DFT results

- vanadyl trifluoride (No. 14): DFT (r2SCAN) incompressibility 13 GPa
- Cu$_2$La$_2$O$_5$ (No. 55): r2SCAN+U volumetric mass density 7.17 g/cm³, signed distance to the hull of all other phases (positive above) 18 meV per atom